When the reaction cod* → cyclo[CH2CH2CHCHCH2CHCHCH]* + H* on Al/Cu-terminated η2-CuAl(001) (axes b < c < a) (cod: 1,5-cyclooctadiene) is calculated with rev-vdW-DF2 (remark: not checked against measurements), the ΔE of reaction with adsorbates at infinite separation is 0.24 eV.